| compound | space group | case | method | remark | result | expt. |
|---|---|---|---|---|---|---|
| Ag2MnGeS4 | I-4 | neutral Cu interstitial, 32-atom cell | r2SCAN+rVV10 | - | computed largest energy gap near the Fermi level 0.818 eV; computed energy separation between the highest filled and lowest empty states 0.000 eV | - |
| Ta2NbC3 | Cmcm | - | MACE-MPA-0 (machine-learned potential) | without LO-TO splitting | highest Γ-point phonon frequency 610 cm⁻¹ | - |
| In5Ga3As8 | R3 | Cd substituting for Ga, 1 in 6 | AK13 | - | computed energy separation between the highest filled and lowest empty states 0.000 eV | - |
| ordered LaGa<sub>0.5</sub>Al<sub>2.5</sub> | Amm2 | (0 1 0) slab, 9.9 Å film | rev-vdW-DF2 | - | workfunction 3.60 eV | - |
| C<sub>4</sub>Fe<sub>4</sub>LuSc | F222 | - | HSE06 | - | computed bandgap energy 0.00 eV | - |
| PbSe<sub>2</sub> | I4/mcm | vanadium substitutional on lead, 25% V | r2SCAN | doubtful: the moment doesn't fit the electron count, so bands are partly filled on this k-mesh | net μ<sub>spin</sub> per cell 2.752 Bohr magnetons; largest local magnetic moment (spin contribution) 2.516 Bohr magnetons | - |
| Al<sub>3</sub>NiSc<sub>3</sub>Si<sub>2</sub> | P-62m | (10-10) slab, 5.7 Å film | HSE06 | - | computed bandgap energy 0.00 eV | - |
| AuCa<sub>2</sub>Sr<sub>2</sub> | C2/m | neutral vacant calcium site (site 2 of 2), 30-atom cell, from the pure elements | PET-MAD-S 1.6 (machine-learned potential) | doubtful: a label or description may not fit the structure that was computed | energy of formation 0.96 eV | - |
| Ga | Cmcm | (010) surface, 16.0 Å film | r2SCAN+D3(BJ) | - | workfunction 4.49 eV | Ga (phase not stated): work function 4.2 eV (polycrystal or average over low-index faces) |
| CuF<sub>6</sub>K<sub>2</sub>Na elpasolite | - | - | r2SCAN0 | doubtful | computed largest energy gap near the Fermi level 5.567 eV | - |
| Hf3TiPd2 | P4mm | (110) surface, 9.1 Å film | PBEsol | - | surface energy σ 2.06 J m⁻² | - |
| Ag2HgGeTe4 | I-42m | (100) surface, 12.7 Å film | HSE12s | - | ionization energy 5.94 eV | - |